{"formula": "tetragonal CoGaAl", "sg": "I4/mmm, no. 139", "xc": "r2SCAN", "largest atomic moment [μB]": 0.60, "magnetisation [T]": 0.00, "size of the spin polarisation at Fermi level [%]": 0.00, "lead of parallel spins over the best other order [meV per magnetic atom]": -9}
{"formula": "triclinic MgMnTa2Se6", "sg": "P1, no. 1", "xc": "r²SCAN+rVV10", "remark": "the magnetic order is undecided", "largest atomic moment [μB]": 4.33, "magnetisation [T]": 0.11, "size of the spin polarisation at Fermi level [%]": 5, "lead of parallel spins over the best other order [meV per magnetic atom]": -26}
{"formula": "CoPd5Si3", "sg": "Amm2", "xc": "r2SCAN", "remark": "the magnetic order is undecided", "largest atomic moment [μB]": 1.63, "magnetisation [T]": 0.00, "size of the spin polarisation at Fermi level [%]": 0.00, "lead of parallel spins over the best other order [meV per magnetic atom]": -4}
{"formula": "tetragonal Mn9Cu3Ga4", "sg": "P4/mmm, no. 123", "xc": "r2SCAN", "largest atomic moment [μB]": 3.83, "magnetisation [T]": 0.00, "size of the spin polarisation at Fermi level [%]": 0.00}
{"formula": "orthorhombic Co2IrO4", "sg": "Pmn2_1, no. 31", "xc": "r²SCAN+U", "largest atomic moment [μB]": 2.44, "magnetisation [T]": 0.00, "size of the spin polarisation at Fermi level [%]": 0.00, "lead of parallel spins over the best other order [meV per magnetic atom]": -88}
{"formula": "monoclinic La4Co5Ir", "sg": "C2/m, no. 12", "xc": "r2SCAN", "largest atomic moment [μB]": 1.61, "magnetisation [T]": 0.00, "size of the spin polarisation at Fermi level [%]": 0.00, "lead of parallel spins over the best other order [meV per magnetic atom]": -39}
{"formula": "orthorhombic CaPtOF2", "sg": "Pmmm, no. 47", "xc": "r2SCAN", "remark": "the magnetic order is undecided", "largest atomic moment [μB]": 0.11, "magnetisation [T]": 0.01, "size of the spin polarisation at Fermi level [%]": 30, "lead of parallel spins over the best other order [meV per magnetic atom]": 4}
{"formula": "orthorhombic CoSnF7", "sg": "C222_1, no. 20", "xc": "r²SCAN+U+rVV10", "largest atomic moment [μB]": 3.10, "magnetisation [T]": 0.00, "lead of parallel spins over the best other order [meV per magnetic atom]": -81}